Simulation summary

Compound	Space group	System	Theory	Adsorption energy of whole N2 in RPBE [eV]
PdGd	Cmcm	(0 1 0) face	RPBE	-0.19
RuErSi	Pnma	(1 0 1) face	RPBE	-0.79